Calculated properties

According to PBE, PtHo (space group Pm-3m) has a density of 14.21 g/cm³ and a states at Fermi level of 0.52 per eV per atom.
At the r2SCAN level, RhFeF6 (space group R-3) shows a density of 4.67 g/cm³, an energy above competing phases of 19 meV/atom and a cohesive energy of 4.12 eV/atom.